Ca-substituted wurtzite Zn$_{0.67}$Mg$_{0.33}$O (4.17% cation-site substitution), single-domain, fully relaxed Zn$_{30}$Mg$_{16}$Ca$_2$O$_{48}$ supercell, one special quasi-random structure / GGA-PBEsol (remark: not checked against measurements) / piezoelectric constant e33: 1.47 C/m² / piezoelectric constant e31: -0.63 C/m² / piezoelectric constant e15: -0.45 C/m² / piezoelectric constant e31,f of a clamped film: -1.50 C/m²